## orthorhombic SrIn5Ga2 (space group Immm, #71)
DFT-r2SCAN results
bulk modulus: 42 GPa

## monoclinic BaCa2Ga2 (space group C2/m, #12)
DFT-r2SCAN results
bulk modulus: 27 GPa

## tetragonal Y2TiIr4Ge3 (space group P-4m2, #115)
DFT-r2SCAN results
bulk modulus: 173 GPa

## monoclinic Mg6SeS5 (space group C2/m, #12)
DFT-r2SCAN results
bulk modulus: 77 GPa